Simulation summary

Task: estimate the PBEsol ΔSCF on r²SCAN+rVV10 geometries result for a Cl atom (in Cl4Ta; bonded to Ta, and to Ti of the surface; Cl-Ta 2.53 Å, Cl-surface Ti 2.90 Å) of reacted TaCl5 (split into Cl4Ta (on Si and Ti) and Cl (on Ti)) on bare (001) surface of C54-TiSi2 (0.64 nm⁻² coverage) (remark: not checked against measurements; the thin slab distorts; the surface is metastable, as it has a lower form; other products may be lower).
Answer: Cl 2p3/2 XPS chemical shift (work function of the adsorbate-free surface added) from the average of the chemically distinct Cl atoms bonded to Ta in gas-phase TaCl5 -3.24 eV